Simulation summary

Zn2GeAs2I2 (#115)
functional: r2SCAN+rVV10
volume: 27.8 Å³ per atom